Calculated properties

Compound	Symmetry	Case	Method	Remark	Result
reaction RuCl4* → RuCl3* + Cl* on Ru/Si-terminated CsCl-type RuSi(110) precovered with 6.2 Cl per nm²	-	0.97 nm² cell	rev-vdW-DF2	the saddle has no imaginary mode on a rigid slab; the surface itself rearranges; the layer rearranges into a higher form than its reference, and a lower one may exist; the search may have missed a lower arrangement of the layer	TS Ru···Cl distance (bond cleavage) 2.75 angstrom; Q<sub>ads</sub>^TS (Bader, net) -1.23 e; zero-point energy correction to the forward activation energy -0.01 eV
Mo(110), with half a layer of O in threefold hollows (2×1)	-	N atom (in C9H24N3Zr; bonded to 2 C and Zr; one of 2 alike) of reacted Zr(NEtMe)4 (split into C9H24N3Zr (on Mo and O) and C3H8N (on Mo)), coverage 0.55 per nm²	r²SCAN ΔSCF on r²SCAN+rVV10 geometries	its lab check passed, but had no case like this; other products may be lower	N 1s core-level binding energy relative to E<sub>F</sub> (calibrated against one experimental peak) 397.53 eV
CH<sub>3</sub>NH* dissociating to CH<sub>2</sub>NH* + H* on Al/Cu-terminated θ-CuAl<sub>2</sub>(101)	-	-	rev-vdW-DF2	this method missed its lab check	transition-state energy relative to the adsorbed reactant 1.41 eV
monoclinic HfO2(001) between TaN(001) electrodes	-	Hf atom (bonded to 5 O at 1.99 to 2.25 Å and 1 Cl at 2.52 Å; bonded to the added Cl; 3.5 Å into the monoclinic HfO2(001) from the electrode's outer plane) at Cl on O's site (2.2 Å into the monoclinic HfO2(001) from the electrode's outer plane) in a stack	LAK ΔSCF on r²SCAN geometries	atoms' shifts narrowly missed their lab check; one small model of the interface; the stack has a lower, rebuilt form; a final state screened by an electron from the metal, up to 1 eV under the poorly screened one; the oxide's binding energies are probably too high	Hf 4f XPS binding energy difference (solid vs. Fermi level minus gas-phase HfF<sub>4</sub> vs. vacuum level) -8.27 eV
cubic magnesia	No. 225	(V<sub>Mg</sub> + B<sub>Mg</sub>) complex, charge 0, spin 1/2, about Cs symmetry, nucleus: O with 5 Mg at 2.02 to 2.07 Å, 3.06 Å from the atom with the most spin, mean of 2 alike	DFT-HSE06	HSE06, which gave the structure, may spread the hole too far	a<sub>iso</sub>(¹⁷O) -4.28 MHz; electron–nuclear dipolar coupling constant T for ¹⁷O (A∥ = A<sub>iso</sub> + 2T) -6.78 MHz; ¹⁷O quadrupole coupling constant 0.98 MHz; asymmetry parameter η 0.43; Voronoi atomic spin population ρ 0.039 electrons; s-orbital spin population in the atom's PAW sphere 0.001 electrons
amorphous SnO2	-	reaction Sn-O + HBr → Sn-Br + H-O of one molecule with one Sn-O bond, at one 2.17 Å bond picked as typical, with the attacked Sn bonded to 6 O, and the leaving O to 3 Sn at angles of 101° and 106° to the bond	rev-vdW-DF2 on r²SCAN+rVV10 geometries	the same calculation in r2SCAN+rVV10 missed its lab check on reaction energies; a learned potential made the glass; other bonds change too; the search is unsure in glasses with a metal; the molecule falls apart with no barrier	energy of reaction from the separated gas molecule and glass, negative when energetically favored 1.92 eV
gaseous IrO2	-	name: iridium dioxide	binary-encounter-Bethe (BEB) theory on Hartree-Fock orbitals with an ωB97M-V threshold	not checked against measurements; its ionization threshold is unsure	rate coefficient for ionization by electron impact (Maxwell–Boltzmann distribution, k_BT_e = 2 eV) 7.8e-17 m³/s; rate coefficient for ionization by electron impact (Maxwell–Boltzmann distribution, k_BT_e = 3 eV) 8.4e-16 m³/s
zircon-type hafnium orthosilicate	-	point defect Ce<sub>Hf</sub>	DD-RSH-CAM	less sure for a partly filled d or f shell; not checked against measurements	ε(0/−1) − E<sub>v</sub> 4.98 eV; E<sub>c</sub> − ε(0/−1) 3.91 eV
bare Pt(111)	-	ordered monolayer of the phosphonic acid C8H19O3P (R-PO(OH)2 → RPO3* + H2, R = octyl), 3.75 molecules per nm², 1 per cell	rev-vdW-DF2	this kind of calculation missed its lab check; such tilts were far too large	chain tilt angle from the surface normal 48 °
F at a subsurface interstitial site of Sc-terminated ScSi(010)	-	c < a < b, 1.7 F nm⁻², lowest-energy position down to 2.15 Å below the surface	rev-vdW-DF2	this method missed its lab check on pure metals; run without spin, though it may be magnetic; metastable, as a structure with a displaced host atom lies lower	absorption energy E<sub>abs</sub> of F referenced to HF(g) − 1/2 H<sub>2</sub>(g) (negative when exothermic) 1.03 eV; energy with respect to surface-adsorbed F 3.34 eV
gas-phase reaction HfI3 → HfI2 + I	-	-	ωB97M-V//PBE0-D3(BJ)	not checked against measurements; spin-contaminated	molar reaction enthalpy at 298 K 329.8 kJ/mol
HfO2/SiO2 on Si(001)	-	Hf atom (bonded to 6 O at 1.95 to 2.47 Å; 2.5 Å from the defect's centre; 0.6 Å into the amorphous HfO2 from the SiO2/HfO2 interface nearest the channel's upper face) at an O vacancy (charge 0; 1.6 Å into the amorphous HfO2 from the SiO2/HfO2 interface nearest the channel's upper face) in a stack	r²SCAN ΔSCF on HSE06 geometries	atoms' shifts narrowly missed their lab check; one small model of the interface; atoms move off their sites; the defect has rebonded away from its first site; without the defect, a final state kept from drawing electrons into an empty level; a final state kept from drawing electrons into an empty level; the frozen core made Hf's shifts 21% too large in test molecules	Hf 4f CLS vs. the same atom with the defect absent -0.68 eV
an As vacancy near the interface of Al2O3 on In0.5Ga0.5As(110)	-	5.0 Å into the In0.5Ga0.5As from interface 1, the upper (110) face of In0.5Ga0.5As against Al2O3, at a site bonded to 2 Ga + 2 In	DFT-HSE06	one site in one model; one charge is only metastable; includes a wider rearrangement of the stack; not converged with the cell's size; this method missed its lab check; includes rebonding	vertical trap level above E<sub>V</sub> of In<sub>0.5</sub>Ga<sub>0.5</sub>As, charge state -2 → -3 1.16 eV; ionic relaxation energy in charge state -3 after a vertical transition from charge state -2 0.28 eV; ΔQ (-2/-3) 7.0 amu^½ Å
monoclinic hafnia	-	(Cu<sub>i</sub> + Si<sub>Hf</sub>) complex, charge 0, C1 symmetry, local vibrational mode: the 2nd highest of 2, mainly a stretch of O-Si	PBEsol at r²SCAN's lattice	its lab check passed, but had no case like this	harmonic frequency 878 cm⁻¹
rhombohedral indium gallium zinc oxide	No. 160	point defect Mn<sub>Zn</sub>, orientationally averaged, ordered configuration, 1×10²⁰ cm⁻³ defects in the +1 charge state with 4 unpaired electrons each, without scattering by free carriers	HSE06 (partly with r²SCAN force constants) + T-matrix and Boltzmann transport	the same calculation in r2SCAN missed its lab check on dopants that give free carriers; the defect's scattering is probably a little low; leaves out scattering by the defect's spin or reorientation; the real, disordered material conducts heat much less well; probably a little high, from the phonon mesh	reduction in lattice thermal conductivity at 300 K 9.5 %; Δ(1/κ) at 300 K 4.3 m K/kW
a-SiOₓ (x = 1.75, Si<sub>40</sub>O<sub>70</sub> model)	-	reaction Si-Si + NH3 → Si-NH2 + H-Si of one molecule with one Si-Si bond, one typical site, d(Si–Si) = 2.31 Å, attacked Si bound to 3 O + 1 Si, leaving Si to 3 O + 1 Si, ∠(attacked–leaving–neighbor) = 104°, 112°, 113°	PBE0-D3(BJ) on r²SCAN+rVV10 geometries	barely checked against measurements; the glass is a bond-switching model; other bonds change too; probably about 0.2 eV too low, to judge by coupled cluster on molecules	barrier height ΔE‡ relative to the infinitely separated molecule and glass 3.44 eV
WSi<sub>2</sub>(112) surface reaction W(CH<sub>3</sub>)<sub>6</sub>* → W(CH<sub>2</sub>)(CH<sub>3</sub>)<sub>5</sub>* + H* (tetragonal structure, Si-terminated slab, 7.2 at./nm² of preadsorbed H)	-	slab area 1.24 × 10⁻¹⁴ cm² per cell	harmonic transition-state theory on rev-vdW-DF2	this method missed its lab check on clean surfaces' barriers; any barrier to entering the layer is left out; only an estimate, as no saddle converged; may be too fast, as any rise to the separated fragments isn't counted	log10(s<sub>r</sub>) at 300 °C, with s<sub>r</sub> the reactive sticking coefficient without blocking by the layer -6.1
AlSb (F-43m) with Sn replacing 3.12% of the Al atoms (5.4×10²⁰ cm⁻³)	-	periodically arranged neutral impurities, cell dimensions from r2SCAN+rVV10 for the undoped crystal, no spin-orbit interaction	HSE06 on r²SCAN geometries	not checked against measurements; a negative gap means that bands overlap	theoretical eigenvalue gap between occupied and empty bands of the doped system on the k-mesh used -0.081 eV
reaction AlH3(N(CH3)3)* → AlH2(N(CH3)3)* + H* on Al-terminated Al3Ti(110) precovered with 10.0 Cl per nm²	-	slab area 1.4 × 10⁻¹⁴ cm² per cell	harmonic transition-state theory on r²SCAN+rVV10//rev-vdW-DF2	the same calculation in rev-vdW-DF2 missed its lab check on clean surfaces' barriers; the layer has a lower arrangement that the search missed; the surface itself rearranges; the layer rearranges into a higher form than its reference, and a lower one may exist; may include a further rebuilding of the surface; any barrier to entering the layer is left out; no saddle, and the path may rise further; may be too fast, as any rise to the separated fragments isn't counted	log10(s<sub>r</sub>) at 300 °C, with s<sub>r</sub> the reactive sticking coefficient without blocking by the layer -1.0
amorphous In-Ga-Zn oxide (In:Ga:Zn = 3:2:1)	-	Zn atom (bonded to 4 O; 3.43 Å from the defect) at interstitial H (charge +1; as a hydroxyl; nearest metals In at 2.5 Å, In at 2.5 Å, In at 2.6 Å, In at 3.1 Å and Ga at 3.3 Å)	HSE06 on r²SCAN geometries	such values missed their lab check; a learned potential made the glass	⁶⁷Zn quadrupolar coupling constant C_Q 19.0 MHz
wurtzite aluminum nitride	No. 186	point defect Co<sub>Al</sub>, charge -1, spin 3/2, about C3v symmetry, nucleus: Al with 4 N at 1.86 to 1.90 Å, 3.07 Å from the atom with the most spin, mean of 3 alike	PBEsol on HSE06 geometries	the isotropic part lacks core polarization	a<sub>iso</sub>(²⁷Al) 1.37 MHz; axial part b of the aluminum-27 hyperfine interaction (A∥ = A<sub>iso</sub> + 2b) 0.62 MHz
AlCl3* → AlCl2* + Cl* on Rh-precovered Al/Rh-terminated RhAl(110) (15.8 Rh/nm²)	-	1.01 nm² cell	harmonic transition-state theory on rev-vdW-DF2	this method missed its lab check on clean surfaces' barriers; an adsorbed state may be short-lived; may be too fast, as any rise to the separated fragments isn't counted	log10 of the forward rate constant in s⁻¹ at 200 °C 11.6; log10 of the forward rate constant in s⁻¹ at 300 °C 11.8; log10 of the forward rate constant in s⁻¹ at 400 °C 11.9
amorphous mixed oxide of indium, gallium and zinc in the atomic proportions 1:1:4	-	O atom (bonded to 1 Ga and 3 Zn; 2.97 Å from the defect) at interstitial H (charge -1; as a hydroxyl; nearest metals Zn at 2.5 Å, In at 2.6 Å, Zn at 2.9 Å, In at 2.9 Å and Zn at 3.4 Å)	DFT-r2SCAN	such values missed their lab check; a learned potential made the glass; metals trap two of the electrons, and in HSE06 such forms are almost never as stable as charge +1; includes a lasting rearrangement of the glass	C_Q(¹⁷O) 2.89 MHz; electric field gradient asymmetry parameter 0.87
wurtzite ZnO with yttrium substituted on 4.17% of cation sites and a compensating cation-vacancy concentration of 2.08% of cation sites	-	0 GPa, one Zn<sub>45</sub>Y<sub>2</sub>O<sub>48</sub> quasirandom supercell, spatially uniform +P to −P switching through P6_3/mmc	DFT-r2SCAN	the same calculation in r2SCAN+rVV10 missed its lab check; includes an atom's hop to another site; real films switch at far lower fields	intrinsic coercive field from the maximum slope of the switching path, forward 19.8 MV/cm; intrinsic E<sub>c</sub> from the steepest slope of the path (backward) 19.3 MV/cm
a-InZnO (In:Zn = 5:1)	-	O atom (bonded to 3 In; 2.72 Å from the defect) at an O vacancy (charge 0; the missing O was bonded to 3 In and 1 Zn; nearest metals In at 2.1 Å, Zn at 2.1 Å, In at 2.1 Å, In at 2.4 Å and In at 3.8 Å)	DFT-r2SCAN	not checked against measurements; a learned potential made the glass; it may ionize in a larger cell; with the core hole its sign may differ	initial-state ΔBE(O 1s) vs. the O mean in the defect-free film 0.02 eV; initial-state O 1s core-level shift (CLS) from the same atom's binding energy in the pristine structure 0.38 eV
an extra Sn atom in amorphous Zr2Al2O7	-	charge +2, mean over cells	DFT-r2SCAN	a learned potential made the glass	Bader charge of Sn at the transition state of migration 1.42 e; total spin moment at the transition state (TS) of the hop 0.0 Bohr magnetons; minimum Sn–neighbour separation at the saddle point of the migration path 2.01 angstrom; saddle-point strain energy of the amorphous network during migration 6.03 eV
zinc-blende gallium(III) arsenide	-	point defect Mn<sub>Ga</sub>, charge 0, spin 2, about C3v symmetry, nucleus: Ga with 4 As at 2.45 to 2.46 Å, 4.0 Å from the atom with the most spin, mean of 3 alike	DFT-HSE06	the isotropic part lacks core polarization	⁶⁹Ga isotropic hyperfine coupling 17.0 MHz; Ga-69 dipolar hyperfine constant A<sub>dip</sub> (A∥ = A<sub>iso</sub> + 2A_dip) -0.29 MHz
amorphous GeS<sub>2</sub> network	-	reaction S-S + HCl → S-Cl + H-S of one molecule with one S-S bond, at one 2.06 Å bond picked as typical, with the attacked S bonded to 1 S and 1 Ge, and the leaving S to 1 S and 1 Ge at an angle of 95° to the bond, in the product	r²SCAN+rVV10	a learned potential made the glass	QTAIM charge of the attacked S center -0.10 e; net Bader charge on the departing S -0.33 e; Bader effective charge of the Cl atom originating from the molecule -0.25 e; net Bader charge on the transferring H 0.04 e
gaseous InCp3⁻	-	doublet, rearranged, anion of: tris(cyclopentadienyl)indium	ωB97X-D3(BJ)	-	zero-point energy 6.739 eV
antipolar orthorhombic (Pbca) Hf<sub>0.5</sub>Zr<sub>0.5</sub>O<sub>2</sub> doped with 12.5 cat.% Sc, charge-compensated by oxygen vacancies on 3.12% of the O sites	-	on a (001) polar-phase template at 0% epitaxial strain, in its own energetically favored orientation, one Hf<sub>14</sub>Zr<sub>14</sub>Sc<sub>4</sub>O<sub>62</sub> quasirandom configuration	r²SCAN+rVV10	-	effective CN of O 3.4; mean bond distance of O to its bonded neighbours 2.137 angstrom
HfO<sub>2</sub>/SiO<sub>2</sub>/strained-Si<sub>0.75</sub>Ge<sub>0.25</sub>(001) stack (Si in-plane lattice parameter)	-	Si atom (bonded to 1 O at 1.61 Å, 1 Cl at 2.06 Å and 2 Ge at 2.36 Å; bonded to the added Cl; 0.4 Å into the Si0.75Ge0.25 from the Si0.75Ge0.25/SiO2 interface at the channel's lower face) at a Si dangling bond (backed by two Ge and one O) with added Cl (charge 0; 0.5 Å into the amorphous SiO2 from the Si0.75Ge0.25/SiO2 interface at the channel's lower face) in a stack	HSE06 ΔSCF	atoms' shifts narrowly missed their lab check; one small model of the interface; the alloy is an ordered stand-in; the frozen core made Si's shifts 12% too large in test molecules	Si 2p CLS vs. the same atom with the defect absent 0.70 eV
zinc-blende ZnS	-	(H<sub>i</sub> + V<sub>S</sub>) complex, charge +1, C2v symmetry, local vibrational mode: the highest of 3, an asymmetric Zn-H-Zn stretch	DFT-r2SCAN	-	kinetic energy distribution (KED) fraction for the H atom in the defect 0.99; angle between ⟨110⟩ and the displacement of the defect H atom 0 °